Calculated properties

r2SCAN meta-GGA gives triclinic Sr8Ca7CrO16 (strontium calcium chromium oxide) in P-1 (remark: the magnetic order is undecided) a net magnetic moment μ of 0.12 Bohr magnetons per atom.